RPBE//rev-vdW-DF2 predicts that CH2C* → CH2* + C* on Ru(0001) (remark: not checked against measurements) has an energy of reaction with all species adsorbed separately of 0.34 eV. r2SCAN-D4/SMD//B3LYP-D4 gives Si–Si scission by aqueous NH4⁺/HF2⁻ in SiH(SiH3)2-SiH3 (Si cluster model) (3 further explicit waters, etchant at 1 mol/L, its parts already together, associative path) (remark: this method missed its lab check; the change with temperature is unreliable) a log10(k_Eyring/s⁻¹) per bond at 80 °C with 1 mol/L pre-associated etchant of -6.5. DFT (r2SCAN) predicts that V_O + 2 F near the a-HfO2/a-InGa3Zn2O8 interface (1.0 Å into the amorphous HfO2 from interface 1) (remark: one site in one model; includes a wider rearrangement of the stack; a lower structure may be missing; not checked against measurements) has an interstitial-F binding energy (positive if bound) relative to 2 separate F_i 4.0 Å into amorphous HfO2, Fermi energy at the a-InGa3Zn2O8 VBM of 0.34 eV, a binding energy of 2 F atoms relative to separate interstitials 4.0 Å into amorphous HfO2 (positive if bound), Fermi level in the middle of the amorphous InGa3Zn2O8 band gap of 2.24 eV and an E_b (positive = bound) vs. 2 isolated interstitial F atoms 4.0 Å into a-HfO2, E_F at the CBM of a-InGa3Zn2O8 of 2.24 eV. optB88-vdW//rev-vdW-DF2 predicts that Ta(N(CH3)2)5* → Ta(N(CH3)2)4* + N(CH3)2* on the Si-terminated TaSi2(10-12) surface (remark: this method puts whole depositions too far uphill) has an energy of reaction with all species adsorbed separately of -1.83 eV. scalar-relativistic Hartree-Fock predicts that the germanium–indium neutral-atom pair in isolation (lowest electronic state found, spin-unrestricted) (remark: unlike r2SCAN's) has an excess of α over β electrons at an interatomic distance of 0.35 Å of 3. harmonic transition-state theory on r2SCAN+rVV10//rev-vdW-DF2 predicts that the reaction Mo(Cp)* + O* → Mo* + cyclo[CH(O)CHCHCHCH]* on Mo(111) (remark: the same calculation in rev-vdW-DF2 missed its lab check on barriers; a lower path, on which other bonds change too, may exist; only an estimate, as no saddle converged) has a base-10 logarithm of the per-site forward rate constant in s⁻¹ at 200 °C and unit coverages of -25.2, a base-10 logarithm of the per-site forward rate constant in s⁻¹ at 300 °C and unit coverages of -18.5, a base-10 logarithm of the per-site forward rate constant in s⁻¹ at 400 °C and unit coverages of -13.9 and a log10(k_rev/s⁻¹) at 300 °C, per site at unit coverages of 0.4. r2SCAN+rVV10 gives polar orthorhombic (Pca21) ZrO2 with Lu on 12.5% of the cation sites and Nb on 12.5% of the cation sites (stress-free, one quasi-random Zr24Lu4Nb4O64 cell) (remark: not checked against measurements) a unit-cell parameter a of 5.271 Å, a b lattice parameter of 5.058 Å and a unit-cell edge c of 5.086 Å. r2SCAN+rVV10 gives the band of the antisymmetric deformation of CH3 bonded to C (mixed with the umbrella of CH3 bonded to O; antisymmetric deformation of CH3 bonded to O; 5 modes per cell) at the reacting site after the step N-H* + Hf(MeCp)2Me(OMe) → N-Hf(MeCp)2(OMe)* + CH4 on β-Si3N4(0001) with 6.0 NH2 and 6.0 NH per nm² (1.5 nm² cell) (remark: such values missed their lab check in r2SCAN+rVV10; the product may have lower forms) a harmonic vibrational frequency of the band's lowest mode of 1462 cm^-1, a harmonic wavenumber of the highest mode in the band of 1495 cm^-1, an ω_harm for an E-field along the surface normal of 1489 cm^-1 and an IR frequency in the harmonic approximation, with the E-field along the surface of 1471 cm^-1. rev-vdW-DF2 predicts that the loss of one H atom from adsorbed SiH2F2 to the W(110) surface, leaving SiHF2* and H* (remark: this method missed its lab check; it probably has a faster way to split) has an activation energy from the adsorbed reactant of 0.06 eV and a saddle-point energy with respect to the gaseous reactant of -2.21 eV. HISS predicts that an O vacancy in amorphous Ga-Zn oxide (Ga:Zn = 1:1) (Fermi level at the conduction band minimum, against ½O2) (remark: a learned potential made the glass; not checked against measurements) has a standard deviation over samples of the formation energy at the most stable site, charge +2 of 0.36 eV and a standard deviation over samples of the formation energy at the most stable site, charge 0 of 0.13 eV. DFT (LDA) gives antipolar orthorhombic (Pbca) Hf0.5Zr0.5O2 with Ce on 6.25% of the cation sites (clamped to the polar phase's (001) plane at +2% biaxial strain, in its own lowest orientation, one quasi-random Hf15Zr15Ce2O64 cell) (remark: not checked against measurements) a shortest lattice parameter of the pseudocubic cell of 4.915 Å, an intermediate pseudocubic lattice constant of 5.125 Å and a max(a_pc, b_pc, c_pc) of 5.319 Å. rev-vdW-DF2 gives single Bi atom on freestanding 1H-phase NbS2 monolayer with two S vacancies on opposite faces at nearest sites (where it lands) a QTAIM charge of Bi of 0.40 e, a Hirshfeld magnetic moment of Bi of 0.00 Bohr magnetons, a net magnetic moment (spin) of 0 Bohr magnetons and a minimum Bi–Nb separation of 2.99 Å. ωB97M-V//ωB97X-D3(BJ) predicts that the gas-phase dissociative electron attachment e⁻ + CF3C≡CH → CF3CC⁻ + H (parent molecule: 3,3,3-trifluoropropyne) (remark: not checked against measurements) has a thermochemical threshold E_th(0 K) of 1.70 eV. CCSD(T)//ωB97X-D3(BJ) predicts that the gas-phase dissociative ionization e⁻ + Cu(NMe2) → Cu⁺ + NMe2 + 2 e⁻ (remark: not checked against measurements) has a thermochemical threshold E_th(0 K) of 9.84 eV. r2SCAN+rVV10 gives one HCl molecule in phosphosilicate glass (P/Si molar ratio 0.125, simulated as Si32P4O74) (at one cell's bottleneck, in a ring of 9 Si, 1 P and 10 O atoms, centred 2.23 Å from the nearest atom of the undisturbed glass, closest contact H to O 2.14 Å, at the transition state) (remark: the glass is a bond-switching model; for the intact gas, which may also react with the glass) a net charge of the molecule from Bader analysis of 0.01 e, a molecular bond length d of 1.284 Å, a largest single-atom displacement of the glass network of 0.70 Å and a strain energy stored in the glass of 0.71 eV. hybrid DFT (HSE06) predicts that the F–Ti complex (F_i–Ti_Hf) in monoclinic HfO2 (in its lowest form at each charge) (remark: the pair may not be bound; the supercell may bias an open shell's anisotropy; not checked against measurements) has a variation in defect formation energy with Fermi level at the top of the valence band, charge state -3, isotropic volume change of -1.5% of 157 meV, a variation in defect formation energy with Fermi level at the top of the valence band, charge state -3, isotropic volume change of +1.5% of -96 meV, a formation enthalpy change of the defect in charge state -3 with -2% equibiaxial strain in the (001) plane, Fermi energy at the valence-band edge of 243 meV, a ΔE^f (q = -3, E_F = E_v, σ ∥ [100], ε = -1%) of 107 meV and a ΔE^f (q = -3, E_F = E_v, σ ∥ [100], ε = +1%) of -106 meV.